Calculated properties

At the r2SCAN meta-GGA level, Rh₈ThLuB₈ (P4̄m2) shows an incompressibility of 248 GPa.
At the r2SCAN meta-GGA level, CoScC₂ (Amm2) shows an incompressibility of 194 GPa.
At the r2SCAN+rVV10 level, Cs₂GeTe₃ (C2/m) shows an incompressibility of 11 GPa.
According to r2SCAN+rVV10, Na2RuONCl5 (Pmn21) has an incompressibility of 21 GPa.